Simulation summary

Q: What does PBEsol on r2SCAN+rVV10 geometries give for a ferroelectric Pca2_1 Hf0.5Zr0.5O2(001) film sandwiched between Ti-terminated TiN(111) electrodes under short-circuit conditions (8 cation planes thick, ordered alloy, rock-salt TiN strained to fit the film, abrupt single-domain model, polarization counted from cubic fluorite, with 1/2 O removed and 1/2 N added for each outermost cation at its top interface, polarized away from the top interface) (remark: the same calculation in HSE06 missed its lab check; the film became distorted at an interface)?
A: The electron SBH at the interface on the tail side of the polarization vector is 0.96 eV, the n-type SBH (polarization into the interface) is 0.33 eV, the p-type SBH (polarization away from the interface) is 3.04 eV and the hole SBH at the interface on the head side of the polarization vector is 3.67 eV.

Task: estimate the PBEsol on r2SCAN+rVV10 geometries result for a parallel-plate capacitor of wurtzite-type Al0.67Sc0.33N(0001) with both Mo(110) plates grounded (8 cation planes thick, ordered alloy with zigzag chains of the rarer cation, bcc Mo strained to fit the film, abrupt single-domain model, with Hf in place of all the outermost cations at its top interface, polarized away from the top interface) (remark: the same calculation in HSE06 missed its lab check).
Answer: electron SBH at the interface on the tail side of the polarization vector 0.74 eV, n-type SBH (polarization into the interface) 1.16 eV, p-type SBH (polarization away from the interface) 2.09 eV and hole SBH at the interface on the head side of the polarization vector 1.66 eV